## amorphous indium gallium zinc oxide with an atomic ratio of In:Ga:Zn = 2:1:2, O atom (of those within 4 Å) whose 1s level changes most at interstitial H (charge -1)
LAK ΔSCF on r2SCAN geometries results
remark: not checked against measurements; a learned potential made the glass; some sites aren't minima in HSE06; some sites include a lasting rearrangement of the glass; most sites probably have a lower form
scatter (1σ) of the core-level O 1s binding-energy shift (over 28 sites): 0.42 eV

## amorphous indium gallium zinc oxide with an atomic ratio of In:Ga:Zn = 1:4:1, hydroxyl's O at interstitial H (charge +1)
HSE06 ΔSCF on r2SCAN geometries results
remark: a learned potential made the glass; some sites include a lasting rearrangement of the glass
scatter (1σ) of the core-level O 1s binding-energy shift (over 32 sites): 0.38 eV

## amorphous indium gallium zinc oxide with an atomic ratio of In:Ga:Zn = 4:1:1, O atom (of those within 4 Å) whose 1s level changes most at an O vacancy (charge +2)
r2SCAN ΔSCF results
remark: not checked against measurements; a learned potential made the glass; some sites include a lasting rearrangement of the glass
scatter (1σ) of the core-level O 1s binding-energy shift (over 31 sites): 0.41 eV

## amorphous In-Zn oxide (In:Zn = 5:1), hydroxyl's O at interstitial H (charge -1; with two electrons trapped on metals)
r2SCAN ΔSCF results
remark: a learned potential made the glass; most sites may ionize in a larger cell; some sites aren't minima in HSE06; most sites include a lasting rearrangement of the glass; most sites are probably less stable than at charge +1
scatter (1σ) of the core-level O 1s binding-energy shift (over 29 sites): 0.44 eV

## amorphous oxide of In and Zn in the atomic ratio 1:2, O atom (of those within 4 Å) whose 1s level changes most at an O vacancy (charge +2)
LAK ΔSCF on r2SCAN geometries results
remark: not checked against measurements; a learned potential made the glass; some sites aren't minima in HSE06; some sites include a lasting rearrangement of the glass
scatter (1σ) of the core-level O 1s binding-energy shift (over 31 sites): 0.35 eV

## amorphous indium gallium zinc oxide with an atomic ratio of In:Ga:Zn = 5:1:3, hydroxyl's O at interstitial H (charge +1)
LAK ΔSCF on r2SCAN geometries results
remark: a learned potential made the glass; some sites aren't minima in HSE06; some sites include a lasting rearrangement of the glass
scatter (1σ) of the core-level O 1s binding-energy shift (over 25 sites): 0.38 eV